Simulation summary

With rSCAN, we obtain for PdTaHfSi2 (space group Cm) (remark: doubtful: it includes the strain energy of another functional's geometry) an energy of mixing from Hf2PdSi2 and Ta2PdSi2 in the Immm structure of -17.73 meV/atom.